formula  space group  system  method  remark  substitution energy E_sub [eV]
trigonal Ga3AlN4  P3m1  S incorporated on the N sublattice (site 3 of 4), 1 in 16  DFT-PBE  -  2.73
tetragonal Sr2ZnN2  I4/mmm  Ag incorporated on the Zn sublattice, 1 in 5  DFT-PBE  doubtful: it includes the strain energy of another functional's geometry  1.40